## gaseous CHFBr2, name: dibromofluoromethane
binary-encounter-Bethe (BEB) theory on G0W0 levels//ωB97X-D3(BJ) results
remark: not checked against measurements
Maxwellian EII rate coefficient at kT_e = 2 eV: 2.6e-16 m³/s
Maxwellian EII rate coefficient at kT_e = 3 eV: 2.3e-15 m³/s
Maxwellian EII rate coefficient at kT_e = 5 eV: 1.6e-14 m³/s
Maxwellian EII rate coefficient at kT_e = 10 eV: 8e-14 m³/s

## gaseous SiH3(OAc), name: (acetato)silane
binary-encounter-Bethe (BEB) theory on G0W0 levels//ωB97X-D3(BJ) results
remark: not checked against measurements
Maxwellian EII rate coefficient at kT_e = 2 eV: 1.3e-16 m³/s
Maxwellian EII rate coefficient at kT_e = 3 eV: 1.4e-15 m³/s
Maxwellian EII rate coefficient at kT_e = 5 eV: 1.2e-14 m³/s
Maxwellian EII rate coefficient at kT_e = 10 eV: 7e-14 m³/s

## gaseous AlMe2, name: dimethylaluminium
binary-encounter-Bethe (BEB) theory on G0W0 levels//ωB97X-D3(BJ) results
remark: not checked against measurements
Maxwellian EII rate coefficient at kT_e = 2 eV: 7.2e-16 m³/s
Maxwellian EII rate coefficient at kT_e = 3 eV: 4e-15 m³/s
Maxwellian EII rate coefficient at kT_e = 5 eV: 2e-14 m³/s
Maxwellian EII rate coefficient at kT_e = 10 eV: 8.7e-14 m³/s

## gaseous SnMe2(vinyl), name: dimethyl(vinyl)tin
binary-encounter-Bethe (BEB) theory on G0W0 levels//ωB97X-D3(BJ) results
remark: not checked against measurements
Maxwellian EII rate coefficient at kT_e = 2 eV: 8.6e-16 m³/s
Maxwellian EII rate coefficient at kT_e = 3 eV: 5.4e-15 m³/s
Maxwellian EII rate coefficient at kT_e = 5 eV: 2.9e-14 m³/s
Maxwellian EII rate coefficient at kT_e = 10 eV: 1.3e-13 m³/s

## gaseous ScH, name: scandium monohydride
binary-encounter-Bethe (BEB) theory on G0W0 levels//ωB97X-D3(BJ) results
remark: not checked against measurements; a ground state's spin is unsure; spin-contaminated
Maxwellian EII rate coefficient at kT_e = 2 eV: 1.7e-15 m³/s
Maxwellian EII rate coefficient at kT_e = 3 eV: 6.9e-15 m³/s
Maxwellian EII rate coefficient at kT_e = 5 eV: 2.4e-14 m³/s
Maxwellian EII rate coefficient at kT_e = 10 eV: 7.4e-14 m³/s

## gaseous acac, name: the neutral radical of the acetylacetonato ligand
binary-encounter-Bethe (BEB) theory on G0W0 levels//ωB97X-D3(BJ) results
remark: not checked against measurements
Maxwellian EII rate coefficient at kT_e = 2 eV: 2.1e-16 m³/s
Maxwellian EII rate coefficient at kT_e = 3 eV: 2e-15 m³/s
Maxwellian EII rate coefficient at kT_e = 5 eV: 1.5e-14 m³/s
Maxwellian EII rate coefficient at kT_e = 10 eV: 8.8e-14 m³/s

## gaseous ReO3Cl, name: chlorotrioxorhenium
binary-encounter-Bethe (BEB) theory on G0W0 levels//ωB97X-D3(BJ) results
remark: not checked against measurements
Maxwellian EII rate coefficient at kT_e = 2 eV: 9.4e-17 m³/s
Maxwellian EII rate coefficient at kT_e = 3 eV: 1.2e-15 m³/s
Maxwellian EII rate coefficient at kT_e = 5 eV: 1e-14 m³/s
Maxwellian EII rate coefficient at kT_e = 10 eV: 6.5e-14 m³/s

## gaseous NbF5(OMe2), name: (dimethyl ether)pentafluoroniobium
binary-encounter-Bethe (BEB) theory on Hartree-Fock orbitals with an ωB97M-V threshold results
remark: not checked against measurements
Maxwellian EII rate coefficient at kT_e = 2 eV: 4.4e-17 m³/s
Maxwellian EII rate coefficient at kT_e = 3 eV: 6.3e-16 m³/s
Maxwellian EII rate coefficient at kT_e = 5 eV: 7e-15 m³/s
Maxwellian EII rate coefficient at kT_e = 10 eV: 5.7e-14 m³/s

## gaseous TiCp(OMe)2, name: (cyclopentadienyl)dimethoxotitanium
binary-encounter-Bethe (BEB) theory on G0W0 levels//ωB97X-D3(BJ) results
remark: not checked against measurements
Maxwellian EII rate coefficient at kT_e = 2 eV: 9.8e-16 m³/s
Maxwellian EII rate coefficient at kT_e = 3 eV: 6.5e-15 m³/s
Maxwellian EII rate coefficient at kT_e = 5 eV: 3.8e-14 m³/s
Maxwellian EII rate coefficient at kT_e = 10 eV: 1.8e-13 m³/s

## gaseous Ti(tBu)Cl3, name: (tert-butyl)trichlorotitanium
binary-encounter-Bethe (BEB) theory on G0W0 levels//ωB97X-D3(BJ) results
remark: not checked against measurements
Maxwellian EII rate coefficient at kT_e = 2 eV: 4.5e-16 m³/s
Maxwellian EII rate coefficient at kT_e = 3 eV: 4.4e-15 m³/s
Maxwellian EII rate coefficient at kT_e = 5 eV: 3.2e-14 m³/s
Maxwellian EII rate coefficient at kT_e = 10 eV: 1.7e-13 m³/s

## gaseous InCl3, name: indium trichloride
binary-encounter-Bethe (BEB) theory on G0W0 levels//ωB97X-D3(BJ) results
remark: not checked against measurements
Maxwellian EII rate coefficient at kT_e = 2 eV: 2.2e-16 m³/s
Maxwellian EII rate coefficient at kT_e = 3 eV: 2.3e-15 m³/s
Maxwellian EII rate coefficient at kT_e = 5 eV: 1.7e-14 m³/s
Maxwellian EII rate coefficient at kT_e = 10 eV: 9.4e-14 m³/s

## gaseous TeH(NEt2), name: (diethylamido)hydridotellurium
binary-encounter-Bethe (BEB) theory on Hartree-Fock orbitals with an ωB97M-V threshold results
remark: not checked against measurements
Maxwellian EII rate coefficient at kT_e = 2 eV: 8.4e-16 m³/s
Maxwellian EII rate coefficient at kT_e = 3 eV: 5.3e-15 m³/s
Maxwellian EII rate coefficient at kT_e = 5 eV: 2.9e-14 m³/s
Maxwellian EII rate coefficient at kT_e = 10 eV: 1.4e-13 m³/s

## gaseous InMe2(dmp), name: (3-dimethylaminopropyl)dimethylindium (DADI)
binary-encounter-Bethe (BEB) theory on G0W0 levels//ωB97X-D3(BJ) results
remark: not checked against measurements
Maxwellian EII rate coefficient at kT_e = 2 eV: 1e-15 m³/s
Maxwellian EII rate coefficient at kT_e = 3 eV: 6.9e-15 m³/s
Maxwellian EII rate coefficient at kT_e = 5 eV: 4.1e-14 m³/s
Maxwellian EII rate coefficient at kT_e = 10 eV: 2e-13 m³/s

## gaseous B(allyl)Me2, name: (allyl)dimethylborane
binary-encounter-Bethe (BEB) theory on G0W0 levels//ωB97X-D3(BJ) results
remark: not checked against measurements
Maxwellian EII rate coefficient at kT_e = 2 eV: 3.5e-16 m³/s
Maxwellian EII rate coefficient at kT_e = 3 eV: 3.1e-15 m³/s
Maxwellian EII rate coefficient at kT_e = 5 eV: 2.1e-14 m³/s
Maxwellian EII rate coefficient at kT_e = 10 eV: 1.1e-13 m³/s

## gaseous GeHBr2, name: dibromogermyl radical
binary-encounter-Bethe (BEB) theory on G0W0 levels//ωB97X-D3(BJ) results
remark: not checked against measurements
Maxwellian EII rate coefficient at kT_e = 2 eV: 4.7e-16 m³/s
Maxwellian EII rate coefficient at kT_e = 3 eV: 3.7e-15 m³/s
Maxwellian EII rate coefficient at kT_e = 5 eV: 2.3e-14 m³/s
Maxwellian EII rate coefficient at kT_e = 10 eV: 1.1e-13 m³/s

## gaseous Rh(C5Me5)(cod), name: (1,5-cyclooctadiene)(pentamethylcyclopentadienyl)rhodium
binary-encounter-Bethe (BEB) theory on G0W0 levels//ωB97X-D3(BJ) results
remark: not checked against measurements
Maxwellian EII rate coefficient at kT_e = 2 eV: 3.4e-15 m³/s
Maxwellian EII rate coefficient at kT_e = 3 eV: 1.9e-14 m³/s
Maxwellian EII rate coefficient at kT_e = 5 eV: 9.9e-14 m³/s
Maxwellian EII rate coefficient at kT_e = 10 eV: 4.5e-13 m³/s